Compound & Symmetry & Case & Functional & Remark & Result \\
\hline
ZrNi2Si2 & I4/mmm & Fe substituting for Ni, 1 in 10 & r²SCAN+rVV10 & - & density of states within about 0.4 eV of the Fermi energy 0.562 states/eV per atom \\
HgFeC$_4$N$_4$S$_4$ & I-4 & - & r²SCAN+rVV10 & - & maximum site-projected spin moment 3.360 μB \\
BiSF & P3m1 & sheet, 2 layers & r²SCAN+rVV10 & doubtful & ionization potential 7.27 eV \\
Ga$_2$Al$_4$N$_5$P & P3m1 & - & HSE06 hybrid DFT & - & density of states within about 0.4 eV of the Fermi energy 0.030 states/eV per atom \\